formula, space group, case, theory, result
chalcopyrite CdGeAs2, I-42d, +1.5% uniaxial strain along [110], MACE-MPA-0+D3(BJ) (machine-learned potential), strain energy per atom 0.929 meV per atom; uniaxial normal stress (compression negative) 0.774 GPa
HfFe5, F-43m, -, PET-OMat-S (machine-learned potential), bulk modulus B_0 160 GPa